{"formula": "SnSSe", "sg": "P3m1", "xc": "LDA", "formation energy [eV/atom]": -0.42}
{"formula": "Al5GaSe6", "case": "two-dimensional structure", "xc": "r²SCAN", "remark": "doubtful: it includes the strain energy of another functional's geometry", "formation energy [eV/atom]": -0.81}
{"formula": "orthorhombic SnSi5Ge10", "sg": "Imm2, No. 44", "xc": "GGA-PBEsol", "remark": "doubtful: it includes the strain energy of another functional's geometry", "formation energy [eV/atom]": 0.05}
{"formula": "rhombohedral CdZnSeTe", "sg": "R3m, No. 160", "xc": "WC", "formation energy [eV/atom]": -0.43}
{"formula": "NiRu3Al4", "sg": "Im-3m", "xc": "PET-OMat-S (machine-learned potential)", "formation energy [eV/atom]": -0.69}
{"formula": "monoclinic WMoS2Se2", "sg": "Pm, No. 6", "xc": "LAK", "remark": "doubtful: it includes the strain energy of another functional's geometry", "formation energy [eV/atom]": -0.73}
{"formula": "orthorhombic Ga5P2As3", "sg": "Imm2, No. 44", "xc": "rSCAN", "remark": "doubtful: it includes the strain energy of another functional's geometry", "formation energy [eV/atom]": -0.48}
{"formula": "orthorhombic VSn3O8", "sg": "Immm, No. 71", "xc": "r²SCAN", "formation energy [eV/atom]": -2.06}
{"formula": "tetragonal LaSi2NbO8", "sg": "I-4m2, No. 119", "xc": "GGA-PBEsol", "formation energy [eV/atom]": -2.78}
{"formula": "orthorhombic HfTiN", "sg": "Pmn21, No. 31", "xc": "PET-OMat-S (machine-learned potential)", "formation energy [eV/atom]": -1.29}
{"formula": "InSb2Ga6Al3P12", "sg": "C2", "xc": "r²SCAN", "formation energy [eV/atom]": -0.31}
{"formula": "rhombohedral CrTaC2", "sg": "R-3m, No. 166", "xc": "PW91", "remark": "doubtful: it includes the strain energy of another functional's geometry", "formation energy [eV/atom]": -0.29}
{"formula": "hexagonal Mn3Co3AsP2", "sg": "P-62m, No. 189", "xc": "GGA-PBE", "formation energy [eV/atom]": -0.48}
{"formula": "HfWO4", "sg": "P-1", "xc": "LDA", "remark": "doubtful: it includes the strain energy of another functional's geometry", "formation energy [eV/atom]": -2.96}
{"formula": "Nb3AsP2", "sg": "Cm", "xc": "GGA-PBEsol", "formation energy [eV/atom]": -0.98}
{"formula": "hexagonal Pt3Pd3SiGe2", "sg": "P-6, No. 174", "xc": "GGA-PBEsol", "formation energy [eV/atom]": -0.59}
{"formula": "monoclinic HfZr4Nb2N7", "sg": "C2/m, No. 12", "xc": "GGA-PBE", "formation energy [eV/atom]": -1.56}
{"formula": "orthorhombic ScVSi4", "sg": "F222, No. 22", "xc": "revPBE", "remark": "doubtful: it includes the strain energy of another functional's geometry", "formation energy [eV/atom]": -0.34}
{"formula": "monoclinic GaAl5As6", "sg": "Pm, No. 6", "xc": "SevenNet-l3i5 (machine-learned potential)", "formation energy [eV/atom]": -0.48}
{"formula": "cubic antiperovskite Sr3PbO", "xc": "MACE-MPA-0 (machine-learned potential)", "formation energy [eV/atom]": -1.52}
{"formula": "trigonal Hf2ZrW3N6", "sg": "P3, No. 143", "xc": "MACE-MPA-0 (machine-learned potential)", "formation energy [eV/atom]": -0.79}
{"formula": "ε-TaN", "sg": "P-62m, No. 189", "xc": "PET-OMAD-S (machine-learned potential)", "formation energy [eV/atom]": -1.33, "experiment": "TaN (phase not stated): formation enthalpy -252.3 kJ/mol (298 K)"}
{"formula": "CdZnSeS", "sg": "I212121", "xc": "PW91", "remark": "doubtful: it includes the strain energy of another functional's geometry", "formation energy [eV/atom]": -0.69}
{"formula": "triclinic Pb10S8TeSe", "sg": "P-1, No. 2", "xc": "PET-OMat-S (machine-learned potential)", "formation energy [eV/atom]": -0.53}
{"formula": "Ti3Nb2N5", "sg": "I4/mmm", "xc": "GGA-PBE", "remark": "doubtful: it includes the strain energy of another functional's geometry", "formation energy [eV/atom]": -1.63}
{"formula": "monoclinic WMoGeSi3", "sg": "Cm, No. 8", "xc": "LDA", "remark": "doubtful: it includes the strain energy of another functional's geometry", "formation energy [eV/atom]": -0.39}
{"formula": "monoclinic Hf2ZrTiO8", "sg": "P2, No. 3", "xc": "GGA-PBE", "formation energy [eV/atom]": -3.40}
{"formula": "Ta3W2C5", "sg": "Immm", "xc": "GGA-PBEsol", "formation energy [eV/atom]": -0.32}
{"formula": "monoclinic Pd3PtGe4", "sg": "Pm, No. 6", "xc": "GGA-PBE", "remark": "doubtful: it includes the strain energy of another functional's geometry", "formation energy [eV/atom]": -0.44}
{"formula": "Zr4Co4BiSb3", "sg": "P-43m", "xc": "GGA-PBEsol", "formation energy [eV/atom]": -0.67}
{"formula": "L11 NiCu", "sg": "R-3m", "xc": "LDA", "formation energy [eV/atom]": 0.00}
{"formula": "HfO2", "sg": "P42/nmc", "xc": "revPBE", "remark": "doubtful: it includes the strain energy of another functional's geometry", "formation energy [eV/atom]": -3.30, "experiment": "HfO2 (phase not stated): formation enthalpy -1118 kJ/mol (298 K)"}